Computed values

With r²SCAN + Landauer transport, we obtain for O-decorated asymmetric Σ75 (3 -4 0)/(2 -11 10) GB (52.2°) in fcc Rh (minimum-energy arrangement found, solute density 1.85 atoms nm⁻²) (remark: this method missed its lab check on pure metals' clean boundaries; the solute changed the boundary's structure) a RA_doped − RA_clean of 0.055 fΩ m², a Sharvin-corrected specific resistance of 0.468 fΩ m², a mean electron reflectivity seen from the (3 -4 0) grain of 52.4 %, a mean electron reflectivity seen from the (2 -11 10) grain of 51.9 % and a Landauer G/A of 1.114 ×10¹⁵ S/m².
With r²SCAN + Landauer transport, we obtain for W on the Cu site at the (101)[010] symmetric tilt grain boundary of θ-CuAl2 (solute coverage 1.08 atoms/nm²) (remark: this method missed its lab check on pure metals' clean boundaries; a lower structure of the clean boundary exists; may not be converged) a RA_doped − RA_clean of 0.237 fΩ m², a Sharvin-corrected specific resistance of 0.905 fΩ m², a ⟨R⟩, average electron reflection probability of 46.9 % and a Landauer G/A of 0.5184 ×10¹⁵ S/m².
With PBEsol + Landauer transport, we obtain for the N-decorated Σ5 (310)[001] symmetric tilt grain boundary in bcc Mo (interstitial solute, areal density 3.19 nm⁻²) (remark: the same calculation in r2SCAN missed its lab check on pure metals' clean boundaries) a RA_doped − RA_clean of 0.327 fΩ m², a Sharvin-corrected specific resistance of 0.964 fΩ m², a ⟨R⟩, average electron reflection probability of 55.0 % and a Landauer G/A of 0.5702 ×10¹⁵ S/m².
With r²SCAN + Landauer transport, we obtain for P_Al substitution at the Σ3 (111)[1-10] STGB in CsCl-type NiAl (solute coverage 3.52 atoms/nm²) (remark: this method missed its lab check on pure metals' clean boundaries; may not be converged) a RA_doped − RA_clean of 0.224 fΩ m², a Sharvin-corrected specific resistance of 0.923 fΩ m², a ⟨R⟩, average electron reflection probability of 49.9 % and a Landauer G/A of 0.5411 ×10¹⁵ S/m².